At the LDA level, CdMnS₂ [Cm] (ε_biax = +0.5% in the (100) plane) shows an electron effective mass of 1.23 m0.
According to PBEsol+DMFT, Ti₄RuAu [P4/mmm] has a maximum long-time d-shell magnetic moment in the paramagnetic phase of 0.100 μB, a maximum instantaneous local moment of a d shell of 1.670 μB and a quasiparticle mass enhancement of 1.157.
According to r2SCAN, LaMoN₂ [R3̄m] (in the InMoN₂ lattice) has a density of states N(E) averaged over approximately EF ± 0.2 eV of 0.519 states/eV per atom and an average vF of 5.126 10⁵ m/s.
At the LDA level, Ti₃GeN₂ [P6₃/mmc] (remark: doubtful: it includes the strain energy of another functional's geometry) shows a ΔHf of -1.87 eV atom⁻¹.
According to PET-OMat-S (machine-learned potential), Pd8CuAuIn6 [I4/mmm] (-1.5% uniaxial strain along [100]) has a V/N of 17.3 Å3/atom.
According to PBEsol, Hf₅Te₆Se₂ [C2/m] has a V/N of 26.8 Å3/atom.
At the TASK level, MgCu2SiTe3S [Pc] shows a median optical transition energy of 5.524 eV.
According to HSE06, Sc4ZrAu [P4/mmm] has a calculated bandgap energy of 0.00 eV.
According to PBEsol, ScGaO₃ [Pmn2₁] has a V/N of 11.0 Å3/atom.
According to r2SCAN, Ba₅Pt₂Sn [I4/mcm] has a ΔHf of -0.76 eV atom⁻¹.
According to HSE06, Mg3Pb3Se5Te [P3m1] (on the lattice of Mg3Hg3Se5Te) has a calculated minimum direct energy gap of 1.481 eV.
At the PBEsol+DMFT level, C₆H₈Cl₆Cu₂N₄ [P1̄] (ε_biax = -0.8% in the (001) plane) (remark: not the ground state) shows a maximum long-time d-shell magnetic moment in the paramagnetic phase of 0.050 μB, a maximum instantaneous local moment of a d shell of 0.322 μB and a quasiparticle mass enhancement of 1.009.
According to PBEsol, TiRh₆Au₂ [Immm] has a density of states N(E) averaged over approximately EF ± 0.2 eV of 1.162 states/eV per atom.
At the r2SCAN level, MgVH6 [R-3m] shows a calculated bandgap energy of 0.00 eV.
At the MACE-MPA-0 (machine-learned potential) level, Ga₄Al₃NP₆ [R3m] shows a lowest optical-branch frequency at the BZ center (negative for an imaginary mode) of 43.80 cm⁻¹.
According to LDA, CoNi3 [P-6m2] (+0.5% biaxial strain in the (0001) plane) (remark: doubtful: the average over energy may be far from the value at the Fermi level itself, and can even change the other way) has a density of states N(E) averaged over approximately EF ± 0.2 eV of 1.374 states/eV per atom.
According to PET-MAD-S 1.6 (machine-learned potential), SrVAsO6 [P312] (remark: without LO-TO splitting) has an ω_max(Γ) of 730 cm⁻¹.
According to HSE06, C₁₄H₁₈Br₂At₂N₂ [P1̄] (+0.75% uniaxial deformation along [100]) has a calculated minimum direct energy gap of 3.540 eV.
According to r2SCAN, LiBi2NbSe6 [C2/m] has a calculated minimum direct energy gap of 0.582 eV.
At the TASK level, Li₂Ge₂Te₃ [C2/m] shows a calculated minimum direct energy gap of 0.986 eV.
According to PET-MAD-S 1.6+D3(BJ) (machine-learned potential), Bi₃CuSiSe₇ [P6₃] has an elastic constant C44 of 19.80 GPa, an isotropic Poisson ratio (VRH) of 0.239, a longitudinal sound speed in the polycrystalline material of 2.755 km s⁻¹, a vt (polycrystal) of 1.613 km s⁻¹ and a Debye temperature from elastic constants of 181.6 K.
According to LDA, RbAgC₂ [P4/mmm] has a V/N of 24.5 Å3/atom.
At the PBEsol level, HfCoPdIn [P42/mmc] shows a V/N of 16.0 Å3/atom.
According to PET-OMAD-S (machine-learned potential), Ti₂VPtN [P4/mmm] has a bulk modulus B0 of 212 GPa.